Calculated properties

gaseous SiMe3(NiPr2) (name: (diisopropylamino)trimethylsilane) was studied in ωB97X-D3(BJ), where its zero-point energy EZP equals 8.410 eV.

the gas-phase ion-pair formation e⁻ + SiH(NMe2) → Si(NMe2)⁺ + H⁻ + e⁻ was studied in PBE0-D3(BJ)//ωB97X-D3(BJ) (remark: not checked against measurements), where its 0 K thermochemical limit for the reaction equals 9.00 eV.